Ru (0001), bare, reaction [C5H6O2]H* + Ta(NMe2)5 → [C5H6O2]Ta(NMe2)4* + HNMe2 (Ta(NMe2)5 = pentakis(dimethylamido)tantalum) at a full inhibitor layer of acetylacetone (enol) (bound by Hacac → C5H7O2* + ½ H2; 2.5 per nm²), A = 1.57 nm² per cell by r2SCAN+rVV10 (remark: not checked against measurements) => reaction energy to the adsorbed products, relative to the separated reactants -1.17 eV, reaction energy to the fully separated products, referenced to the separated reactants -0.48 eV
the reaction CHC* → CH* + C* on Ru/Si-terminated CsCl-type RuSi(110) by r2SCAN+rVV10//rev-vdW-DF2 (remark: not checked against measurements) => reaction energy with each species adsorbed separately 0.46 eV
Cl transfer from adsorbed cyclo[CH(SiCl₂)CHCHCHCH] to the Si-terminated tetragonal MoSi₂(112) surface to form adsorbed cyclo[CH(SiCl)CHCHCHCH] by RPBE//rev-vdW-DF2 (remark: not checked against measurements; the surface itself rearranges) => reaction energy with each species adsorbed separately -0.25 eV
otherwise clean Si(001)-2×1, strained by +3.0% in its plane, reaction GeH3* → GeH2* + H* (decomposition of an adsorbed fragment; the group's H moves to a surface Si atom that is two bonds from its site, and its Ge atom bonds to a surface Si atom that is bonded to its site) at the two atoms of one dimer (Si-GeH3 and Si-H), 2.51 nm² cell by HSE06-D3(BJ)//r2SCAN+rVV10 (remark: not checked against measurements; a bare dimer is flat rather than buckled in some state; on this stretched face a flat dimer may be lower) => ΔE_rxn, product at the best site found -0.84 eV